DFT results

Q: What does r2SCAN+D3(BJ) give for Bi4Te2S (R-3m)?
A: The elastic modulus C44 is 21.51 GPa and the Poisson's ratio from the Hill-averaged bulk and shear moduli is 0.270.

Task: estimate the PET-OMat-S (machine-learned potential) result for Mg₂Hf₂Mn (I4/mmm, no. 139).
Answer: elastic modulus C44 37.16 GPa, Poisson's ratio from the Hill-averaged bulk and shear moduli 0.316, longitudinal sound velocity vl (polycrystalline) 3.731 km/s, vt (polycrystal) 1.934 km/s and ΘD (elastic) 238.1 K

Q: What does r2SCAN give for HfCdMg₂ (P4/mmm, no. 123) (lattice fixed to that of TiCdMg₂)?
A: The elastic modulus C44 is 67.40 GPa.

Task: estimate the PET-OMat-S (machine-learned potential) result for VMnCo4Ga2 (R-3m) (R-3m order with 50% unlike pairs).
Answer: elastic modulus C44 69.39 GPa, highest zone-center phonon frequency of the computed cell 270.8 cm^-1, relative energy taking the R3̄m atomic ordering with 100% unlike-species pairs as zero 53.25 meV per atom, Poisson's ratio from the Hill-averaged bulk and shear moduli 0.299, longitudinal sound velocity vl (polycrystalline) 5.766 km/s and vt (polycrystal) 3.087 km/s

Task: estimate the PBEsol result for selenium(VI) oxide (R3̄c, no. 167).
Answer: elastic modulus C44 190.3 GPa, Poisson's ratio from the Hill-averaged bulk and shear moduli 0.125, longitudinal sound velocity vl (polycrystalline) 7.312 km/s, vt (polycrystal) 4.787 km/s and ΘD (elastic) 731.2 K

Q: What does SevenNet-0 (machine-learned potential) give for CsRb₂RhO₄ (I4̄m2, no. 119)?
A: The elastic modulus C44 is 7.16 GPa, the Poisson's ratio from the Hill-averaged bulk and shear moduli is 0.321, the longitudinal sound velocity vl (polycrystalline) is 3.111 km/s, the vt (polycrystal) is 1.596 km/s and the ΘD (elastic) is 188.7 K.

Q: What does PBEsol give for Co₈Ru (I4/mmm, no. 139)?
A: The elastic modulus C44 is 166.6 GPa, the highest spin magnetic moment among all atomic sites is 1.601 Bohr magnetons, the Poisson's ratio from the Hill-averaged bulk and shear moduli is 0.273, the longitudinal sound velocity vl (polycrystalline) is 6.199 km/s, the vt (polycrystal) is 3.463 km/s and the ΘD (elastic) is 519.9 K.

Task: estimate the PBEsol result for Hg₃S₂Se (R3m, no. 160) (lattice fixed to that of Cd₃S₂Se).
Answer: elastic modulus C44 11.42 GPa, Poisson's ratio from the Hill-averaged bulk and shear moduli 0.402, longitudinal sound velocity vl (polycrystalline) 3.210 km/s, vt (polycrystal) 1.302 km/s and ΘD (elastic) 148.6 K

Q: What does PET-OMat-S (machine-learned potential) give for scheelite-type lead(II) tungstate?
A: The elastic modulus C44 is 19.63 GPa, the Poisson's ratio from the Hill-averaged bulk and shear moduli is 0.349, the longitudinal sound velocity vl (polycrystalline) is 3.453 km/s, the vt (polycrystal) is 1.662 km/s and the ΘD (elastic) is 221.9 K.

Q: What does MACE-MPA-0 (machine-learned potential) give for LuAu2O4 (I41/a)?
A: The elastic modulus C44 is 49.61 GPa, the Poisson's ratio from the Hill-averaged bulk and shear moduli is 0.342, the longitudinal sound velocity vl (polycrystalline) is 4.346 km/s, the vt (polycrystal) is 2.132 km/s and the ΘD (elastic) is 306.8 K.

Q: What does SevenNet-l3i5 (machine-learned potential) give for Co₂PtNi₂Al₅ (P4mm, no. 99)?
A: The elastic modulus C44 is 70.06 GPa, the Poisson's ratio from the Hill-averaged bulk and shear moduli is 0.375, the longitudinal sound velocity vl (polycrystalline) is 5.532 km/s, the vt (polycrystal) is 2.476 km/s and the ΘD (elastic) is 358.6 K.

Q: What does PBEsol give for Ca₆SnSiO₂ (P4/mmm, no. 123)?
A: The elastic modulus C44 is 53.03 GPa, the Poisson's ratio from the Hill-averaged bulk and shear moduli is 0.178, the longitudinal sound velocity vl (polycrystalline) is 6.290 km/s, the vt (polycrystal) is 3.936 km/s and the ΘD (elastic) is 467.4 K.

Task: estimate the PET-MAD-S 1.6 (machine-learned potential) result for ScAuGa (P-6m2).
Answer: elastic modulus C44 44.20 GPa, highest zone-center phonon frequency of the computed cell 233.7 cm^-1, Poisson's ratio from the Hill-averaged bulk and shear moduli 0.306, longitudinal sound velocity vl (polycrystalline) 4.077 km/s, vt (polycrystal) 2.154 km/s and ΘD (elastic) 270.7 K

Q: What does SevenNet-0 (machine-learned potential) give for carbon (P4₃2₁2, no. 96)?
A: The elastic modulus C44 is 380.8 GPa, the Poisson's ratio from the Hill-averaged bulk and shear moduli is 0.201, the empirical Vickers hardness estimate is 59.73 GPa, the longitudinal sound velocity vl (polycrystalline) is 17.59 km/s, the vt (polycrystal) is 10.76 km/s and the ΘD (elastic) is 1965 K.
In the lab, C (diamond, Fd-3m) shows a Poisson's ratio of 0.07 (298 K), a Vickers hardness of 10000 kgf/mm², a longitudinal speed of sound of 18 km/s (293 K), a transverse speed of sound of 12300 m/s and a Debye temperature of 1840 K (measured at about half the Debye temperature).

Task: estimate the MACE-MPA-0 (machine-learned potential) result for Sc₄RuAu₂Ga (R3̄m, no. 166).
Answer: elastic modulus C44 32.58 GPa, Poisson's ratio from the Hill-averaged bulk and shear moduli 0.325, longitudinal sound velocity vl (polycrystalline) 4.100 km/s, vt (polycrystal) 2.087 km/s and ΘD (elastic) 262.1 K

Q: What does PET-OMat-S (machine-learned potential) give for Cu2AuIn (P4/mmm)?
A: The elastic modulus C44 is 48.71 GPa, the Poisson's ratio from the Hill-averaged bulk and shear moduli is 0.375, the longitudinal sound velocity vl (polycrystalline) is 3.583 km/s, the vt (polycrystal) is 1.603 km/s and the ΘD (elastic) is 214.5 K.